Simulation summary

Formula, System, Functional, Remark, Result
amorphous HfO2 with 6.7 OH per nm², "reaction [C6H4FN]H* + Hf(NMe2)4 → [C6H4FN]Hf(NMe2)3* + HNMe2 (Hf(NMe2)4 = tetrakis(dimethylamido)hafnium) at a full inhibitor layer of FC6H4NH2 (bound by FC6H4NH2 + OH* → C6H5NF* + H2O; 3.3 per nm²), 1.19 nm² cell, gas at 10 Pa", transition-state theory on HSE06-D3(BJ)//r2SCAN+rVV10, not checked against measurements; an unconfirmed saddle; one patch of a glass that a learned potential made; other bonds change too; with estimated vibrations, "log10 of the net rate per site in s⁻¹ at 150 °C, ignoring competing reactions -14.6; log10 of the net rate per site in s⁻¹ at 250 °C, ignoring competing reactions -13.2; log10 of the net rate per site in s⁻¹ at 350 °C, ignoring competing reactions -12.3"
"MoOF4-reacted AlN(0001) (N-H* → N-MoOF3*, HF byproduct) with an initial termination of NH2 on 3/4 and NH3 on 1/4 of the top Al sites", "reaction MoOF3* + H2 → MoHF3(OH)*, 1.00 nm² periodic slab, gas held at 10 Pa", transition-state theory on r2SCAN+rVV10, "not checked against measurements; the adsorbed and transition states count from slightly different forms of the surface; the polar slab has an unscreened field; the precursor's own reaction is doubtful; the product can fall back, so it assumes a further step that takes 1 s; the reference surface relaxed to a lower form; with estimated vibrations", "log10 of the net rate per site in s⁻¹ at 150 °C, ignoring competing reactions -22.2; log10 of the net rate per site in s⁻¹ at 250 °C, ignoring competing reactions -20.2; log10 of the net rate per site in s⁻¹ at 350 °C, ignoring competing reactions -18.8; log10 of the net rate per site in s⁻¹ at 450 °C, ignoring competing reactions -17.9"
Cu(111) (clean surface), "reaction [CHO2]* + Ru(tmm)(CO)3 → [CHO2]Ru(tmm)(CO)2* + CO (Ru(tmm)(CO)3 = tricarbonyl(trimethylenemethane)ruthenium) at a full inhibitor layer of HCOOH (bound by HCOOH → CHO2* + ½ H2; 6.7 per nm²), less one molecule per cell,, 1.48 nm² periodic slab, gas held at 10 Pa", transition-state theory on optB88-vdW//r2SCAN+rVV10, not checked against measurements; with estimated vibrations, "log10 of the net rate per site in s⁻¹ at 150 °C, ignoring competing reactions -10.0; log10 of the net rate per site in s⁻¹ at 250 °C, ignoring competing reactions -8.3; log10 of the net rate per site in s⁻¹ at 350 °C, ignoring competing reactions -7.1"
W(110) (clean surface), "reaction CH3S* → CH3* + S* at a full inhibitor layer of methanethiol (bound by MeSH → CH3S* + ½ H2; 8.1 per nm²), slab cell with a surface area of 1.48 nm²", transition-state theory on rev-vdW-DF2//r2SCAN+rVV10, "r2SCAN+rVV10 missed its lab check on layers' densities and losses; a higher saddle may lie on the way; other bonds change too; the product can fall back, so it assumes a further step that takes 1 s; the products may lie far above their lowest places; with estimated vibrations", "log10 of the net rate per site in s⁻¹ at 150 °C, ignoring competing reactions -1.6; log10 of the net rate per site in s⁻¹ at 250 °C, ignoring competing reactions -1.4; log10 of the net rate per site in s⁻¹ at 350 °C, ignoring competing reactions -1.2; log10 of the net rate per site in s⁻¹ at 450 °C, ignoring competing reactions -1.1"
"amorphous WO3, OH coverage 4.1 nm⁻² (native WOx model)", "reaction O-[C5H13O2Si]* + MoO2Cl2 → O-MoOCl2(O[C5H13O2Si])* at a full inhibitor layer of trimethoxy(propyl)silane (bound by Si(nPr)(OMe)3 + H* → SiC5H13O2* + CH4O; 2.0 per nm²), less one molecule per cell,, 1.46 nm² periodic slab, gas held at 10 Pa", transition-state theory on r2SCAN+rVV10, "not checked against measurements; from a constrained structure, not a true saddle; one patch of a glass that a learned potential made; the product can fall back, so it assumes a further step that takes 1 s; with estimated vibrations", "log10 of the net rate per site in s⁻¹ at 250 °C, ignoring competing reactions -12.4; log10 of the net rate per site in s⁻¹ at 400 °C, ignoring competing reactions -12.7; log10 of the net rate per site in s⁻¹ at 550 °C, ignoring competing reactions -12.9"
bare a-Al2O3, "reaction HfCl4 → HfCl3* + Cl* at a full inhibitor layer of aniline (bound by aniline → C6H6N* + H*; 2.7 per nm²), less one molecule per cell,, 1.11 nm² periodic slab, gas held at 10 Pa", transition-state theory on optB88-vdW//r2SCAN+rVV10, "not checked against measurements; one patch of a glass that a learned potential made; the product can fall back, so it assumes a further step that takes 1 s; with estimated vibrations", "log10 of the net rate per site in s⁻¹ at 150 °C, ignoring competing reactions -2.2; log10 of the net rate per site in s⁻¹ at 250 °C, ignoring competing reactions -1.7; log10 of the net rate per site in s⁻¹ at 350 °C, ignoring competing reactions -1.5"
Ru(0001) (clean surface), "reaction [C5H6O2]H* + Hf(OtBu)4 → [C5H6O2]Hf(OtBu)3* + tBuOH (Hf(OtBu)4 = tetrakis(tert-butoxo)hafnium) at a full inhibitor layer of acetylacetone (enol) (bound by Hacac → C5H7O2* + ½ H2; 2.5 per nm²), 1.57 nm² periodic slab, gas held at 10 Pa", transition-state theory on rev-vdW-DF2//r2SCAN+rVV10, not checked against measurements; with estimated vibrations, "log10 of the net rate per site in s⁻¹ at 150 °C, ignoring competing reactions -5.4; log10 of the net rate per site in s⁻¹ at 250 °C, ignoring competing reactions -5.2; log10 of the net rate per site in s⁻¹ at 350 °C, ignoring competing reactions -5.2"
OH-terminated a-MoO3 (4.1 OH/nm²) as a model for molybdenum native oxide, "reaction Mo(PhEt)2 → C16H19Mo* + H* (by C-H scission; Mo(PhEt)2 = bis(ethylbenzene)molybdenum), 1.46 nm² periodic slab, gas held at 10 Pa", transition-state theory on r2SCAN+rVV10, "this method missed its lab check on sticking probabilities; a higher saddle may lie on the way; a lower path may exist; one patch of a glass that a learned potential made; the product can fall back, so it assumes a further step that takes 1 s; with estimated vibrations", "log10 of the net rate per site in s⁻¹ at 150 °C, ignoring competing reactions -20.5; log10 of the net rate per site in s⁻¹ at 250 °C, ignoring competing reactions -16.7; log10 of the net rate per site in s⁻¹ at 350 °C, ignoring competing reactions -14.1; log10 of the net rate per site in s⁻¹ at 450 °C, ignoring competing reactions -12.2"
unpassivated (111)-oriented CoSi2 with a terminal Si-Co-Si trilayer, "reaction Mo(CO)6 → Mo(CO)5* + CO*, 1.10 nm² periodic slab, gas held at 10 Pa", transition-state theory on rev-vdW-DF2//r2SCAN+rVV10, "this method missed its lab check on sticking probabilities; a higher saddle may lie on the way; a lower, reacted state exists; includes a rearrangement of the surface; other bonds change too; the adsorbed molecule has a nearly broken bond; the product can fall back, so it assumes a further step that takes 1 s", "log10 of the net rate per site in s⁻¹ at 150 °C, ignoring competing reactions -1.7; log10 of the net rate per site in s⁻¹ at 250 °C, ignoring competing reactions -4.4; log10 of the net rate per site in s⁻¹ at 350 °C, ignoring competing reactions -6.3; log10 of the net rate per site in s⁻¹ at 450 °C, ignoring competing reactions -7.6"
"Si0.5Ge0.5(100) whose mixed Si-Ge dimers bear OH on Si and H on Ge, on alternating sides of the row", "reaction O-[C3H9Si]* + HfCl4 → O-HfCl3* + [C3H9Si]Cl at a full inhibitor layer of (dimethylamino)trimethylsilane (bound by SiMe3(NMe2) + H* → SiC3H9* + C2H7N; 3.3 per nm²), less one molecule per cell,, 1.22 nm² periodic slab, gas held at 10 Pa", transition-state theory on rev-vdW-DF2//r2SCAN+rVV10, not checked against measurements; one random arrangement of the alloy; with estimated vibrations, "log10 of the net rate per site in s⁻¹ at 150 °C, ignoring competing reactions -15.9; log10 of the net rate per site in s⁻¹ at 250 °C, ignoring competing reactions -13.1; log10 of the net rate per site in s⁻¹ at 350 °C, ignoring competing reactions -11.1"
amorphous SiO2 surface with an OH density of 4.1 nm⁻² and chemisorbed O-Mo(PhEt)(PhEt·H)* formed when Mo(PhEt)2 reacts at O-H* with H transferred to one ethylbenzene ligand, "reaction Mo(PhEt)(PhEt·H)* + H2 → Mo(PhEt·H)(H2)* + PhEt (with the co-reactant's H-H bond parted), 1.45 nm² periodic slab, gas held at 10 Pa", transition-state theory on optB88-vdW//r2SCAN+rVV10, not checked against measurements; a lower path may exist; a structure isn't fully relaxed; one patch of a glass that a learned potential made; the adsorbed product is no minimum; the precursor's own reaction is doubtful; the slab has a lower form, "log10 of the net rate per site in s⁻¹ at 450 °C, ignoring competing reactions -8.4"
clean TiN(100) surface, "reaction Ru(EtCp)2 → C14H17Ru* + H* (by C-H scission, on the surface's metal atoms; Ru(EtCp)2 = bis(ethylcyclopentadienyl)ruthenium) at a full inhibitor layer of 1-octanethiol (bound by OctSH → C8H17S* + ½ H2; 5.6 per nm²), 1.78 nm² periodic slab, gas held at 10 Pa", transition-state theory on r2SCAN+rVV10, "not checked against measurements; from a constrained structure, not a true saddle; its electronic state is in doubt; the final products' energy is unknown; with estimated vibrations", "log10 of the net rate per site in s⁻¹ at 150 °C, ignoring competing reactions -78.0; log10 of the net rate per site in s⁻¹ at 250 °C, ignoring competing reactions -63.3; log10 of the net rate per site in s⁻¹ at 350 °C, ignoring competing reactions -53.2"
amorphous Si3N4 surface with 4.3 NH2 nm⁻² and 4.3 NH nm⁻², "reaction [C9H21NO3Si]H* + Hf(NMe2)4 → [C9H21NO3Si]Hf(NMe2)3* + HNMe2 (Hf(NMe2)4 = tetrakis(dimethylamido)hafnium) at a full inhibitor layer of (3-aminopropyl)triethoxysilane (bound by APTES → SiC9H22NO3* + H*; 1.7 per nm²), 1.16 nm² periodic slab, gas held at 10 Pa", transition-state theory on r2SCAN+rVV10, not checked against measurements; an unconfirmed saddle; its edge-sharing tetrahedra may be unusually reactive; one patch of a glass that a learned potential made; the reference layer relaxed to a lower form; the separated products may be too high; the slab has a lower form; with estimated vibrations, "log10 of the net rate per site in s⁻¹ at 150 °C, ignoring competing reactions -5.4; log10 of the net rate per site in s⁻¹ at 250 °C, ignoring competing reactions -5.9; log10 of the net rate per site in s⁻¹ at 350 °C, ignoring competing reactions -6.2"
wurtzite CoO(0001) with 5.7 bridging OH per nm² (a model of cobalt's native oxide), "reaction O-[C6H11]* + MoO2Cl2 → O-MoOCl2(O[C6H11])* at a full inhibitor layer of 3-hexyne (bound by hexyne + H* → C6H11*; 2.8 per nm²), less one molecule per cell,, 1.40 nm² cell, gas at 10 Pa", transition-state theory on r2SCAN+rVV10, "not checked against measurements; an unconfirmed saddle; its electronic state is in doubt; other bonds change too; the product can fall back, so it assumes a further step that takes 1 s; with estimated vibrations", "log10 of the net rate per site in s⁻¹ at 250 °C, ignoring competing reactions -5.8; log10 of the net rate per site in s⁻¹ at 400 °C, ignoring competing reactions -2.3; log10 of the net rate per site in s⁻¹ at 550 °C, ignoring competing reactions -2.3"
"clean NiSi(010) (Pnma setting, b the shortest axis)", "reaction HfCp(NMe2)3 → Hf(C5H5)(NMe2)2* + NMe2* (with further changes of bonds; HfCp(NMe2)3 = (cyclopentadienyl)tris(dimethylamido)hafnium), 1.13 nm² periodic slab, gas held at 10 Pa", transition-state theory on rev-vdW-DF2//r2SCAN+rVV10, "this method missed its lab check on sticking probabilities; crowded by its periodic images; other bonds change too; the product can fall back, so it assumes a further step that takes 1 s; the slab has a lower form", "log10 of the net rate per site in s⁻¹ at 150 °C, ignoring competing reactions -3.1; log10 of the net rate per site in s⁻¹ at 250 °C, ignoring competing reactions -4.3; log10 of the net rate per site in s⁻¹ at 350 °C, ignoring competing reactions -6.9; log10 of the net rate per site in s⁻¹ at 450 °C, ignoring competing reactions -8.8"
"bare cubic TaN(100), distorted", "reaction Ru(chd)(CO)3 → Ru(chd)(CO)2* + CO* (Ru(chd)(CO)3 = tricarbonyl(1,3-cyclohexadiene)ruthenium), 1.54 nm² periodic slab, gas held at 10 Pa", transition-state theory on r2SCAN+rVV10, "this method missed its lab check on sticking probabilities; a structure isn't fully relaxed; the ideal slab's distortion is peculiar to this cell; the product can fall back, so it assumes a further step that takes 1 s; the saddle may be that of another motion", "log10 of the net rate per site in s⁻¹ at 150 °C, ignoring competing reactions -3.5; log10 of the net rate per site in s⁻¹ at 250 °C, ignoring competing reactions -2.4; log10 of the net rate per site in s⁻¹ at 350 °C, ignoring competing reactions -1.7; log10 of the net rate per site in s⁻¹ at 450 °C, ignoring competing reactions -1.2"
"disordered RuO2 layer on Ru(0001), with 3.8 OH per nm² (a model of ruthenium's native oxide), carrying the product of O-H* + RuO4 → O-RuO3(OH)*", "reaction RuO3(OH)* + H2 → RuHO2(OH)2*, 1.57 nm² periodic slab, gas held at 10 Pa", transition-state theory on optB88-vdW//r2SCAN+rVV10, "not checked against measurements; its electronic state is in doubt; one patch of a glass that a learned potential made; the product can fall back, so it assumes a further step that takes 1 s; the reference surface relaxed to a lower form; the surface rearranged as it relaxed; with estimated vibrations", "log10 of the net rate per site in s⁻¹ at 150 °C, ignoring competing reactions -10.0; log10 of the net rate per site in s⁻¹ at 250 °C, ignoring competing reactions -9.3; log10 of the net rate per site in s⁻¹ at 350 °C, ignoring competing reactions -9.4; log10 of the net rate per site in s⁻¹ at 450 °C, ignoring competing reactions -9.5"
bare Mo(110), "reaction Mo(CO)6 → Mo(CO)5* + CO* at a full inhibitor layer of iodoethane (bound by EtI → C2H5* + I*; 2.6 per nm²), less one molecule per cell,, 1.54 nm² cell, gas at 10 Pa", transition-state theory on rev-vdW-DF2//r2SCAN+rVV10, "not checked against measurements; from a constrained structure, not a true saddle; other bonds change too; the inhibitors move aside, over an unknown barrier; the rate leaves out the wait in a deeper state, so may be far too fast; the top is only an upper limit; the top may be a constrained point on the way into the layer; with estimated vibrations", "log10 of the net rate per site in s⁻¹ at 150 °C, ignoring competing reactions 4.2; log10 of the net rate per site in s⁻¹ at 250 °C, ignoring competing reactions 4.2; log10 of the net rate per site in s⁻¹ at 350 °C, ignoring competing reactions 4.1"
Si(100)(2×1) saturated with one NH2/H pair per dimer (all NH2 on one side of the row), "reaction N-H* + Hf(MeCp)2Me(OMe) → N-Hf(MeCp)2Me* + MeOH (Hf(MeCp)2Me(OMe) = methoxo(methyl)bis(methylcyclopentadienyl)hafnium), 1.18 nm² periodic slab, gas held at 10 Pa", transition-state theory on HSE06-D3(BJ)//r2SCAN+rVV10, r2SCAN+rVV10 missed its lab check on sticking probabilities; a lower path may exist; crowded by its periodic images; with estimated vibrations, "log10 of the net rate per site in s⁻¹ at 150 °C, ignoring competing reactions -6.7; log10 of the net rate per site in s⁻¹ at 250 °C, ignoring competing reactions -6.2; log10 of the net rate per site in s⁻¹ at 350 °C, ignoring competing reactions -5.9; log10 of the net rate per site in s⁻¹ at 450 °C, ignoring competing reactions -5.6"
wurtzite ZnO(0001) surface hydroxylated with 5.6 OH/nm² at bridging sites, "reaction O-H* + RuCp2 → O-Ru(C5H5)* + CpH (RuCp2 = bis(cyclopentadienyl)ruthenium), 1.08 nm² periodic slab, gas held at 10 Pa", transition-state theory on r2SCAN+rVV10, this method missed its lab check on sticking probabilities; the polar slab has an unscreened field, "log10 of the net rate per site in s⁻¹ at 150 °C, ignoring competing reactions -12.6; log10 of the net rate per site in s⁻¹ at 250 °C, ignoring competing reactions -9.8; log10 of the net rate per site in s⁻¹ at 350 °C, ignoring competing reactions -8.2; log10 of the net rate per site in s⁻¹ at 450 °C, ignoring competing reactions -7.1"
a-Ta2O5 slab with 4.7 surface OH per nm², "reaction O-H* + MoCl5 → O-MoCl4* + HCl at a full inhibitor layer of butanethiol (bound by BuSH + OH* → C4H9S* + H2O; 3.1 per nm²), less one molecule per cell,, 1.27 nm² periodic slab, gas held at 10 Pa", transition-state theory on optB88-vdW//r2SCAN+rVV10, "not checked against measurements; from a constrained structure, not a true saddle; one patch of a glass that a learned potential made; the products lie above the transition state; the slab has a lower form; with estimated vibrations", "log10 of the net rate per site in s⁻¹ at 250 °C, ignoring competing reactions 3.3; log10 of the net rate per site in s⁻¹ at 400 °C, ignoring competing reactions 3.4; log10 of the net rate per site in s⁻¹ at 550 °C, ignoring competing reactions 2.8"
Pt(111) (clean surface), "reaction [C4H7O]* + MoO2Cl2 → Cl* + [C4H7O]MoO2Cl* at a full inhibitor layer of butanal (bound by butanal → C4H7O* + ½ H2; 5.4 per nm²), less one molecule per cell,, 1.67 nm² periodic slab, gas held at 10 Pa", transition-state theory on r2SCAN+rVV10, "not checked against measurements; from a constrained structure, not a true saddle; the product can fall back, so it assumes a further step that takes 1 s; the reference layer relaxed to a lower form; the top may be a constrained point on the way into the layer; with estimated vibrations", "log10 of the net rate per site in s⁻¹ at 250 °C, ignoring competing reactions -10.3; log10 of the net rate per site in s⁻¹ at 400 °C, ignoring competing reactions -11.1; log10 of the net rate per site in s⁻¹ at 550 °C, ignoring competing reactions -11.5"